According to DFT-r2SCAN, CaCu5-type SrCu5 [P6/mmm] has an a-axis resistivity at room temperature of 14 μΩ·cm and a ρ (I ∥ c) at room temperature of 6.8 μΩ·cm.
According to DFT-r2SCAN, Ti4Ru5Zn [P4/mmm] has an a-axis resistivity at room temperature of 12 μΩ·cm and a ρ (I ∥ c) at room temperature of 13 μΩ·cm.